HSE06 hybrid DFT run on Au2BrI, sheet (remark: doubtful) finished: electron affinity (EA) = 2.61 eV
DFT-LDA run on ordered In0.4Ga0.2Al0.4As(010) slab [Imm2], 8.3 Å film finished: electron affinity (EA) = 4.13 eV
r2SCAN meta-GGA run on ScAgP2Se6, sheet finished: electron affinity (EA) = 4.01 eV
r2SCAN+rVV10 run on GeSSe [Pmm2], two-dimensional structure, 3 layers (remark: doubtful) finished: electron affinity (EA) = 4.06 eV
HSE06 hybrid DFT run on ordered AlP0.5As0.5(11-20) slab [P-6m2], 9.1 Å film (remark: doubtful: this k-mesh is coarse for a metal) finished: electron affinity (EA) = 3.95 eV
HISS run on WMoSe2Te2, sheet finished: electron affinity (EA) = 3.72 eV
r2SCAN meta-GGA run on BaAg2GeS4(010) slab [I222], 10.3 Å film finished: electron affinity (EA) = 3.80 eV
r2SCAN meta-GGA run on BaIn2Te4(101) slab [P4/nbm], 10.9 Å film finished: electron affinity (EA) = 4.06 eV
HSE06 hybrid DFT run on HgTeSe2, Sb-for-Se substitution (Sb(Se)) in a sheet, 1 in 24 (remark: doubtful) finished: electron affinity (EA) = 5.50 eV
DFT-LDA run on Bi2S3(0001) slab [R-3c], 9.3 Å film finished: electron affinity (EA) = 3.96 eV
r2SCAN meta-GGA run on TiS3, two-dimensional structure finished: electron affinity (EA) = 5.04 eV
r2SCAN+D3(BJ) run on 16H polytype of CdI2 [P63mc], two-dimensional structure, 2 layers finished: electron affinity (EA) = 3.77 eV
HSE06 hybrid DFT run on SrB2C2(100) slab [P4/mbm], 8.1 Å film finished: electron affinity (EA) = 3.03 eV
DFT (PBEsol) run on KCNSe(010) slab [Pbcm], 6.7 Å film finished: electron affinity (EA) = 1.95 eV
HSE06 hybrid DFT run on CdSn3Se4(10-10) slab [R-3m], 6.0 Å film finished: electron affinity (EA) = 4.60 eV
optB88-vdW run on Li3Ba2NbN4(001) slab [C2/c], 19.1 Å film finished: electron affinity (EA) = 1.72 eV
r2SCAN meta-GGA run on MnSb2O6(11-20) slab [P-31m], 7.8 Å film finished: electron affinity (EA) = 5.93 eV
DFT-LDA run on InBiS2 [P21/m], (010) surface, 11.1 Å film finished: electron affinity (EA) = 4.93 eV
HISS run on Cd2HgTe3(100) slab [Pmn21], 6.9 Å film finished: electron affinity (EA) = 3.64 eV
sX-LDA run on BaSrZnP2(100) slab [Cmc21], 4.2 Å film finished: electron affinity (EA) = 1.64 eV
PBEsol+D3(BJ) run on ordered Cs0.5K0.5CdP(11-20) slab [P-3m1], 4.4 Å film finished: electron affinity (EA) = 1.17 eV
optB88-vdW run on chalcopyrite ZnSiSb2(110) slab, 10.7 Å film finished: electron affinity (EA) = 4.46 eV
r2SCAN meta-GGA run on orthorhombic perovskite NaCoF3(100) slab, 8.4 Å film (remark: not the ground state) finished: electron affinity (EA) = 3.86 eV
rev-vdW-DF2 run on CaPtP [Pmc21], (110) surface, 7.7 Å film finished: electron affinity (EA) = 3.52 eV